Simulation summary

| formula | space group | theory | remark | mean electron mass [m_e] |
|---|---|---|---|---|
| YScSe2O6F2 | Pm | r²SCAN+D3(BJ)-ATM | doubtful | 2.11 |